compound; space group; system; theory; remark; result
near-interface Cu_Ga in an a-Al₂O₃/a-InGa₃Zn₂O₈ stack; -; within a-InGa₃Zn₂O₈, 0.4 Å beyond interface 1, first shell of 4 O; DFT-HSE06; one site in one model; "spin-only total magnetic moment of the supercell, charge state +1 1 μ_B; length of the shortest bond formed by the Cu atom, with O, charge state +1 1.889 Å; IAO atomic charge of Cu for the defect in charge state +1 1.28 e; maximum Hirshfeld spin moment on a single atom (Cu), charge state +1 0.69 μ_B"
OH-terminated α-Al₂O₃(0001) with 15.3 bridging OH nm⁻²; -; "band of the bend of OH bonded to two Al (mixed with the bend of OH bonded to two Al and Ru; the lower in wavenumber of 2 such; one mode per cell) at the reacting site after the step O-H* + RuCp2 → O-Ru(C5H5)* + CpH, 1.4 nm² supercell"; rev-vdW-DF2; "such values missed their lab check in r2SCAN+rVV10; the product may have lower forms; less sure, as it couples to atoms that were held"; wave number (harmonic) 597 cm-1
boron interstitial in the subsurface region of tetragonal WSi₂(112) (Si-terminated); -; 1.2 B/nm², most stable site at a depth of 2.15–4.3 Å; rev-vdW-DF2; -; "maximum displacement of the host atoms 0.44 Å; elastic strain energy stored in the host lattice 1.46 eV"
reactant complex (RC) of the oxidative addition W(CO)₅(g) + H₂S(g) → WH(SH)(CO)₅(g); -; multiplicity = 1; r²SCAN-D4//ωB97X-D3(BJ); not checked against measurements; H − H(separated reactants) at 298 K -108.8 kJ/mol
bare (111)-oriented platinum surface; -; ordered monolayer of the phosphonic acid C7H9O3P (R-PO(OH)2 → RPO3H* + ½ H2, R = benzyl), packing density 3.75 molecules/nm², 1 per supercell; rev-vdW-DF2; not checked against measurements; work function Φ of the uncoated substrate 5.99 eV
monoclinic WO₃; P2₁/c; substitutional bromine impurity at the oxygen site (BrO), occupying 4e with 2 W neighbours at an average 1.97 Å; r²SCAN with HSE06 band edges; "a charge may not be stable; a further charge may be stable; this method missed its lab check"; upper limit of the stable charge-state range 5 e
amorphous In-Ga-Zn-O (In:Ga:Zn = 1:3:6); -; "O atom (of a hydroxyl; neighbours Ga at 1.86 Å (which has 4 O), Zn at 1.97 Å (4 O); H at 1.018 Å; 1.02 Å from the defect) at interstitial H (charge +1; as a hydroxyl; nearest metals Ga at 2.2 Å, Zn at 2.3 Å, Zn at 2.3 Å, Zn at 2.7 Å and Zn at 2.8 Å), spectral broadening 1 eV, measured ZnO peak used as the energy calibration standard"; LAK with a full core hole on r²SCAN geometries; "not checked against measurements; a learned potential made the glass; includes a lasting rearrangement of the glass"; σ_peak of the O K-edge absorption (single peak) 1.39 Mb
dissociation of adsorbed CH₂CC into adsorbed CHCC and H on the Al/Ru-terminated RuAl(110) surface; -; -; rev-vdW-DF2; -; "C–H distance in the transition state, breaking bond 1.52 Å; abs(ν_imag) at the TS, rigid slab 835 cm-1; net Bader charge on the adsorbate in the activated complex -1.32 e; ΔZPE‡ (forward) -0.14 eV"
RuOF4 adsorbed on Ru(0001) precovered with 23.6 B per nm²; -; 1.02 nm² cell; rev-vdW-DF2; "it may split as it lands; the layer has a lower arrangement that the search missed; the search may have missed a lower arrangement of the layer"; "minimum adsorbate–surface F–B distance 1.42 Å; minimum adsorbate–surface O–B distance 1.44 Å; largest Ru-F bond length inside the adsorbate 2.22 Å; Ru-O bond length of the adsorbed species 2.08 Å"
short-circuited Ti(0001)/wurtzite Al₀.₈₆B₀.₁₄N(0001)/Ti(0001) capacitor; -; 8 cation monolayers, minority cation along zigzag chains, hcp Ti adapted to the film's in-plane lattice, single domain, plane 1 at the interface opposite the head of P; r²SCAN+rVV10; "not checked against measurements; an electrode reconstructed; an interface reacted"; "N(EF) in cation plane 1 0.017 per eV per cation; N(EF) in cation plane 2 0.0013 per eV per cation; N(EF) in cation plane 3 0.00012 per eV per cation; N(EF) in cation plane 4 2.5e-05 per eV per cation; N(EF) in cation plane 5 7e-05 per eV per cation; N(EF) in cation plane 6 0.00070 per eV per cation"
Ti at the Σ = 5 (210)[001] symmetric tilt grain boundary in bcc W; -; replacing W, 1.11 solute atoms per nm²; LAK + Landauer transport; "the same calculation in r2SCAN missed its lab check on pure metals' clean boundaries; may not be converged"; "solute contribution to the specific grain boundary resistance 0.12 fΩ m²; areal resistance 1.71 fΩ m²; mean reflection coefficient for electrons 56.0 %; Landauer conductance per unit cross-sectional area 0.3282 ×10¹⁵ S/m²"
β-Si₃N₄(0001) surface with 6.0 NH₂ and 6.0 NH groups per nm²; -; "N atom (in a molecule with no bond to the surface; bonded to 2 C and W; one of 2 alike) of intact adsorbed W(NtBu)2(NMe2)2, adsorbed at a surface density of 0.67 × 10¹⁴ per cm²"; r²SCAN on r²SCAN+rVV10 geometries; -; "ground-state QTAIM charge of N -1.26 e; final-state Bader charge of N, including the core-hole charge -1.19 e; Bader electrons gained by the adsorbate upon core-hole creation (overestimates the charge transfer) 0.05; full span of initial-state N 1s XPS shifts within the set of like atoms (highest − lowest) 0.08 eV"
a-Ni₃₆Al₂₄C₄₀; -; melt-and-quench method; LDA on PBEsol geometries; "some light atoms bonded to each other; not fully relaxed; a learned potential made the glass"; electronic DOS N(εF) per atom 0.31 states/(eV atom)
In diffusion along the Σ3 (111)[1-10] symmetric tilt grain boundary in fcc Cu; -; -; RPBE; the same calculation in r2SCAN missed its lab check; "Em of the In–vacancy complex on Cu sites, ∥ [11̄0] 0.69 eV; Em of the In–vacancy complex on Cu sites, ∥ [112̄] 0.69 eV"
reaction TiCpCl3* + SiCl3* → TiCpCl2* + SiCl4* on Si/Ti-terminated Ti5Si3(0001); -; -; RPBE//rev-vdW-DF2; "the program warned about an electronic state; close to its periodic image, so may depend on the cell's size; only an estimate, as no saddle converged"; Ea relative to separately adsorbed reactants 2.31 eV
Ge; -; nitrogen–tin defect pair (NGe–SnGe), M_tot = 1 μ_B at q = 0, M_tot = 0 μ_B at q = -1; DFT-HSE06; such values missed their lab check; reorganisation energy λ for q = -1, starting at the q = 0 equilibrium geometry 0.15 eV